Simulation summary

TPSS gives β-SnF2 in P212121 a computed energy gap of 3.26 eV.
HSE predicts that In2PAs in P-4m2 (+2.25% shear strain between [001] and [100]) (remark: doubtful: the step to a band edge, which was taken from another method's bands, may not hold here) has a computed energy gap of 0.62 eV.
HSE06@PBE gives AlBNAs in P-6m2 a computed energy gap of 1.03 eV.
GGA-PBE predicts that ordered CuS0.5Se0.5 in P3m1 (at 15 GPa) has a computed energy gap of 0.00 eV.
LDA predicts that Sb in R-3m (started as P21/m) has a computed energy gap of 0.00 eV. Measurements on Sb (amorphous) find a band gap of 0.1 eV.
WC gives YAu2Tl in Fm-3m (at 1 GPa) a computed energy gap of 0.00 eV.
GGA-PBE gives Ag2PbAsI in P3m1 (+1.5% biaxial strain in the (0001) plane) a computed energy gap of 0.41 eV.
r²SCAN+rVV10 gives SnSbF in P-6m2 (at 4 GPa) a computed energy gap of 0.00 eV.
PBE0@PBE gives Ca3NAs in Pnma a computed energy gap of 2.57 eV.
GFN1-xTB (tight binding) predicts that an ultrathin sheet of ordered WSe1.5S0.5 (+1.2% biaxial strain in its plane) has a computed energy gap of 1.89 eV.
GGA-PBEsol predicts that antifluorite disodium selenide (+1% uniaxial strain along [001]) has a computed energy gap of 1.99 eV.
PBE+D3(BJ) predicts that GeSi2O6 in C2 (-2% biaxial strain in the (001) plane) has a computed energy gap of 4.76 eV.